Calculated properties

| formula | system | method | remark | result |
|---|---|---|---|---|
| O2* dissociation to 2 O* on PF3/Ru(0001) at a coverage of 2.9 PF3/nm² | slab area 1.02 × 10⁻¹⁴ cm² per cell | rev-vdW-DF2 | this method missed its lab check on clean surfaces' barriers; an adsorbed state may be short-lived; the saddle is mainly another motion than the bond's breaking | activation barrier from the adsorbed reactant 0.22 eV |
| the reaction Al(CH3CH(CH2)CH3)2(Me-amd)* → Al(CH3CH(CH2)CH3)2* + Me-amd* on Al/Ru-terminated RuAl(110) | Me-amd: N,N'-dimethylacetamidinate | optB88-vdW//rev-vdW-DF2 | the same calculation in rev-vdW-DF2 missed its lab check | activation barrier from the adsorbed reactant 0.49 eV; energy of the transition state relative to the gas-phase reactant -2.09 eV |
| Mo(CH2CHCHCH2)3* dissociation to Mo(CH2CHCHCH2)2(CH2CHCHCH)* + H* on CH2CHCHCH2/Mo(110) with 1.7 CH2CHCHCH2 species/nm² | slab area 1.75 × 10⁻¹⁴ cm² per cell | r2SCAN+rVV10//rev-vdW-DF2 | the same calculation in rev-vdW-DF2 missed its lab check on clean surfaces' barriers | activation barrier from the adsorbed reactant 0.19 eV |
| CHC* → CH* + C* on Al-terminated NiAl(100) | - | RPBE//rev-vdW-DF2 | - | activation barrier from the adsorbed reactant 1.49 eV |
| the reaction Hf(CH3)2Cp2* → Hf(CH3)Cp2* + CH3* on Si-terminated HfSi(210) (axes b < c < a) | - | r2SCAN+rVV10//rev-vdW-DF2 | the same calculation in rev-vdW-DF2 missed its lab check; the barrier may be too low, as DFT didn't follow the whole path | activation barrier from the adsorbed reactant 0.75 eV; energy of the transition state relative to the gas-phase reactant -0.65 eV |
| SiH2N(C(CH3)(NCH3))(CH3)* + H* formation from SiH3N(C(CH3)(NCH3))(CH3)* on (110)-oriented, Co/Si-terminated CoSi2 | - | optB88-vdW//rev-vdW-DF2 | the same calculation in rev-vdW-DF2 missed its lab check; it probably has a faster way to split | activation barrier from the adsorbed reactant 0.27 eV; energy of the transition state relative to the gas-phase reactant -0.82 eV |
| SiH2I2* → SiHI2* + H* on I-precovered, Si-terminated NbSi2(10-12) (5.2 I/nm²) | slab area 1.53 × 10⁻¹⁴ cm² per cell | optB88-vdW//rev-vdW-DF2 | the same calculation in rev-vdW-DF2 missed its lab check on clean surfaces' barriers; the surface itself rearranges | activation barrier from the adsorbed reactant 0.76 eV; reverse activation barrier from the separately adsorbed products 0.92 eV |
| *Hf(NH2)F3 → *Hf(NH2)F2 + *F on the Hf/N-terminated HfN(100) facet | - | rev-vdW-DF2 | this method missed its lab check | activation barrier from the adsorbed reactant 1.31 eV |
| loss of the cyclic CCHCHCHCH ligand from adsorbed Cu(cyclo-CCHCHCHCH) to the Cu(111) surface, leaving Cu* | - | optB88-vdW//rev-vdW-DF2 | the same calculation in rev-vdW-DF2 missed its lab check; an adsorbate's ring lies on the surface, and has nearly left its metal | activation barrier from the adsorbed reactant 0.63 eV |
| reaction Ir(hfac)(CO)2* → Ir(CO)2* + hfac* on Ir(111) precovered with 5.6 NH per nm² | 1.61 nm² cell, hfac: hexafluoroacetylacetonate | optB88-vdW//rev-vdW-DF2 | the same calculation in rev-vdW-DF2 missed its lab check on clean surfaces' barriers; the layer rearranges into a lower form than its reference; the layer has a lower arrangement that the search missed; the barrier may be too high, as the path starts above the reactants' lowest state; counts from the reactant's rearranged layer; the top may be too high, as its layer is in a higher form than the reactant's; the search may have missed a lower arrangement of the layer | activation barrier from the adsorbed reactant 1.73 eV |
| reaction Ru(cyclo[CH2CHCHCHCHCH])* → Ru* + cyclo[CH2CHCHCHCHCH]* on Ru/Si-terminated CsCl-type RuSi(110) precovered with 14.4 Si per nm² | slab area 0.97 × 10⁻¹⁴ cm² per cell | rev-vdW-DF2 | this method missed its lab check on clean surfaces' barriers; only an estimate, as no saddle converged | activation barrier from the adsorbed reactant 2.40 eV; reverse activation barrier from the separately adsorbed products 2.44 eV; energy of the transition state less that on the clean surface, both relative to the gas -0.52 eV |
| H atom transfer from adsorbed CHCHNH to the Al-terminated Ni2Al3(10-11) surface, leaving CHCHN* | - | RPBE//rev-vdW-DF2 | - | activation barrier from the adsorbed reactant 1.90 eV |
| CH3CCH2* dissociation to CH2CCH2* and H* on Mo/Si-terminated t-MoSi2(110) | - | optB88-vdW//rev-vdW-DF2 | the same calculation in rev-vdW-DF2 missed its lab check | activation barrier from the adsorbed reactant 0.27 eV |
| *CH3CH2CH2 → *CH3CHCH2 + *H on the Si/Ti-terminated Ti5Si3(0001) facet | - | r2SCAN+rVV10//rev-vdW-DF2 | the same calculation in rev-vdW-DF2 missed its lab check; run without spin, with rev-vdW-DF2's change with spin added; the program warned about an electronic state | activation barrier from the adsorbed reactant 0.91 eV |
| the reaction CH3CHCH2* → CH3CHCH* + H* on Al/Cu-terminated η2-CuAl(001) (axes b < c < a) | - | rev-vdW-DF2 | this method missed its lab check | activation barrier from the adsorbed reactant 1.26 eV; energy of the transition state relative to the gas-phase reactant -0.01 eV |
| reaction Al(iPr-amd)Cl* → AlCl* + iPr-amd* on Al/Cu-terminated θ-CuAl2(101) | iPr-amd: N,N'-diisopropylacetamidinate | rev-vdW-DF2 | this method missed its lab check | activation barrier from the adsorbed reactant 1.37 eV |